An Ir$_{Si}$ center in β-Si$_{3}$N$_{4}$ (1 of 18 replaced) was studied in DFT-r2SCAN, where its ΔE$_{sub}$ equals 7.81 eV.

Cu substituting for Ag (site 1 of 2) in Ag6InSb (P-6m2) (1 in 18) was studied in PET-OMAD-S (machine-learned potential), where its ΔE$_{sub}$ equals 0.27 eV.

Ag substituting for Mg in MgYRh (Pnma) (1 in 8) was studied in mBEEF (remark: doubtful: it includes the strain energy of another functional's geometry), where its ΔE$_{sub}$ equals 0.28 eV.

A Li$_{Au}$ center (11-fold site) in Al$_{2}$Au$_{7}$Mg (Fmmm) (1 of 21 replaced) was studied in DFT-PBEsol, where its ΔE$_{sub}$ equals -0.17 eV.

A Ga$_{In}$ center in InAgZr$_{6}$ (Pm-3) (1 of 4 replaced) was studied in SevenNet-0 (machine-learned potential), where its ΔE$_{sub}$ equals -0.44 eV.

A P$_{N}$ center in GaTi$_{7}$N$_{2}$ (Fm-3m) (1 of 8 replaced) was studied in DFT-HSE06 (remark: doubtful: it includes the strain energy of another functional's geometry), where its ΔE$_{sub}$ equals 3.25 eV.

A P$_{Mo}$ center in scheelite-type MoBaO$_{4}$ (I4$_{1}$/a) (1 of 4 replaced) was studied in AM05 (remark: doubtful: it includes the strain energy of another functional's geometry), where its ΔE$_{sub}$ equals 1.71 eV.

Within PET-OMAD-S (machine-learned potential), a Sb$_{Si}$ center in Ni$_{2}$LiSi (Fm-3m) (1 of 8 replaced) is found to have a ΔE$_{sub}$ of 1.20 eV.

A Pt$_{Ni}$ center in NiHf$_{2}$AsP (P6$_{3}$/mmc) (1 of 6 replaced) was studied in DFT-r2SCAN, where its ΔE$_{sub}$ equals 0.38 eV.

A Ca$_{Ba}$ center (14-fold site) in Ag$_{3}$Ba$_{5}$ (P6$_{3}$/mcm) (1 of 20 replaced) was studied in PET-OMAD-S (machine-learned potential), where its ΔE$_{sub}$ equals -0.14 eV.

A Cr$_{Mo}$ center (next to 6 Se) in Mo$_{3}$NbSe$_{4}$Te$_{4}$ (P3m1) (1 of 9 replaced) was studied in rVV10, where its ΔE$_{sub}$ equals 0.83 eV.

Within MS-B86bl, a Tl$_{Al}$ center in AlSc$_{2}$Si$_{2}$ (P4/mbm) (1 of 6 replaced) (remark: doubtful: it includes the strain energy of another functional's geometry) is found to have a ΔE$_{sub}$ of 1.27 eV.

C substituting for Ga (site 2 of 2) in beta-Ga2Se3 (Cc) (1 in 12) was studied in DFT-r2SCAN, where its ΔE$_{sub}$ equals 5.14 eV.

An As$_{O}$ center (4-fold site) in SnCa$_{2}$O$_{4}$ (Pbam) (1 of 16 replaced) was studied in AM05 (remark: doubtful: it includes the strain energy of another functional's geometry), where its ΔE$_{sub}$ equals 6.47 eV.

Within SOGGA, an In$_{Ge}$ center in Zn$_{2}$ScGe (P4/mmm) (1 of 8 replaced) (remark: doubtful: it includes the strain energy of another functional's geometry) is found to have a ΔE$_{sub}$ of 0.61 eV.

A Ge$_{In}$ center in BiIn (P4/nmm) (1 of 16 replaced) was studied in DFT (LDA) (remark: doubtful: it includes the strain energy of another functional's geometry), where its ΔE$_{sub}$ equals 0.48 eV.

A Sb$_{Bi}$ center (site 2 of 2) in triclinic TaBiO$_{4}$ (1 of 4 replaced) was studied in DFT-HSE06, where its ΔE$_{sub}$ equals 0.25 eV.

A P$_{Te}$ center (site 4 of 5) in Ge$_{6}$STe$_{5}$ (P1) (1 of 10 replaced) was studied in DFT-HSE06, where its ΔE$_{sub}$ equals 0.77 eV.

Within DFT-HSE06, In substituting for Pb in Na2Pb2S3 (P-1) (1 in 10) (remark: doubtful: it includes the strain energy of another functional's geometry) is found to have a ΔE$_{sub}$ of 0.83 eV.

A Pd$_{Ru}$ center in Al$_{2}$Ru (I4/mmm) (1 of 16 replaced) was studied in DFT-r2SCAN, where its ΔE$_{sub}$ equals 0.80 eV.

A Ca$_{Ag}$ center in Ga$_{3}$AgAs$_{2}$Se$_{2}$ (P-4m2) (1 of 4 replaced) was studied in PET-OMAD-S (machine-learned potential), where its ΔE$_{sub}$ equals -2.75 eV.

Hg substituting for Sb in SbAsS3 (Pnma) (1 in 8) was studied in rVV10, where its ΔE$_{sub}$ equals 1.40 eV.

Within DFT-HSE06, a Ca$_{Na}$ center (6-fold site) in Na$_{3}$Fr$_{2}$I$_{5}$ (C2/m) (1 of 9 replaced) (remark: doubtful: it includes the strain energy of another functional's geometry) is found to have a ΔE$_{sub}$ of 0.92 eV.

Cr substituting for Fe in Fe3Ga (Pm-3n) (1 in 24) was studied in DFT-r2SCAN (remark: doubtful), where its ΔE$_{sub}$ equals 0.42 eV.

Within DFT-PBEsol, Na substituting for Ca (6-fold site) in Ca2LaRuO6 (Pc) (1 in 8) (remark: not the ground state) is found to have a ΔE$_{sub}$ of 3.40 eV.

A Cu$_{Nb}$ center in IrNb$_{3}$ (Pm-3n) (1 of 24 replaced) was studied in DFT-r2SCAN (remark: doubtful), where its ΔE$_{sub}$ equals 1.39 eV.

A Pb$_{Ba}$ center (6-fold site) in MoBa$_{3}$O$_{6}$ (C2/m) (1 of 12 replaced) was studied in DFT-PBEsol, where its ΔE$_{sub}$ equals 3.42 eV.

Within r²SCAN+rVV10, a Cl$_{O}$ center in pyrite-type PbO$_{2}$ (1 of 16 replaced) is found to have a ΔE$_{sub}$ of 1.06 eV.

A Hg$_{Al}$ center (6-fold site) in Al$_{7}$Nb$_{6}$ (R-3m) (1 of 28 replaced) was studied in DFT-HSE06, where its ΔE$_{sub}$ equals 0.48 eV.

Within r²SCAN+rVV10, a La$_{Y}$ center (15-fold site) in Y$_{5}$Sb$_{3}$ (P6$_{3}$/mcm) (1 of 20 replaced) is found to have a ΔE$_{sub}$ of 0.06 eV.

Within MACE-MPA-0 (machine-learned potential), a Si$_{Al}$ center in AlMo$_{6}$Ti (Pm-3) (1 of 4 replaced) is found to have a ΔE$_{sub}$ of -0.31 eV.

Within DFT-HSE06, a Ti$_{Al}$ center in AlCo$_{2}$Si$_{2}$ (P-3m1) (1 of 6 replaced) is found to have a ΔE$_{sub}$ of -0.02 eV.